| formula | space group | case | method | result |
|---|---|---|---|---|
| tetragonal Hg1 Na2 S4 Si1 | I4̄2m | -1.5% uniaxial deformation along [110] | HISS | calculated smallest direct gap 3.439 eV; energy relative to the unstrained cell 1.201 meV/atom; uniaxial stress, positive in tension -1.081 GPa |
| trigonal Cs1 I1 O6 Ti1 | P312 | (0001) plane strained biaxially by -3%, remaining dimensions unchanged | HSE | calculated smallest direct gap 4.041 eV |